Sc2AsS in R-3m
functional: r²SCAN
plasma frequency: 4.89 eV
rms Fermi velocity: 6.92 ×10⁵ m/s
resistivity times mean free path: 14.8 ×10⁻¹⁶ Ω m²
lowest plasma frequency: 4.74 eV
highest plasma frequency: 5.17 eV
resistivity times mean free path along best axis: 13.5 ×10⁻¹⁶ Ω m²

MnFe₃Al₄ in P4/mmm
functional: r²SCAN
plasma frequency: 2.97 eV
rms Fermi velocity: 3.34 ×10⁵ m/s
resistivity times mean free path: 19.7 ×10⁻¹⁶ Ω m²
lowest plasma frequency: 2.73 eV
highest plasma frequency: 3.08 eV
resistivity times mean free path along best axis: 17.7 ×10⁻¹⁶ Ω m²

FeCu₄Zn₅ in P4/mmm
functional: r²SCAN
plasma frequency: 7.39 eV
rms Fermi velocity: 9.35 ×10⁵ m/s
resistivity times mean free path: 9.30 ×10⁻¹⁶ Ω m²
lowest plasma frequency: 7.39 eV
highest plasma frequency: 7.40 eV
resistivity times mean free path along best axis: 8.87 ×10⁻¹⁶ Ω m²

MnCo6Al5 in Cmmm
functional: r²SCAN
plasma frequency: 2.92 eV
rms Fermi velocity: 3.14 ×10⁵ m/s
resistivity times mean free path: 19.0 ×10⁻¹⁶ Ω m²
lowest plasma frequency: 1.72 eV
highest plasma frequency: 3.88 eV
resistivity times mean free path along best axis: 11.3 ×10⁻¹⁶ Ω m²